monoclinic HfO2 (P2_1/c), C(O)–Si(Hf) center, charge -1, spin 1/2, on the O site with 4 Hf at a mean 2.20 Å, about C1 symmetry, nucleus: O with 1 Si at 1.66 Å and 2 Hf at 2.06 to 2.14 Å, 2.74 Å from the atom with the most spin / DFT-HSE06 (remark: this charge is never the stable one) / ¹⁷O principal hyperfine coupling constant (smallest in magnitude) -4.24 MHz / ¹⁷O A-tensor eigenvalue of intermediate magnitude -4.27 MHz / ¹⁷O A-tensor eigenvalue of largest magnitude -11.1 MHz / core-polarization contribution to the ¹⁷O isotropic hyperfine coupling constant 1.52 MHz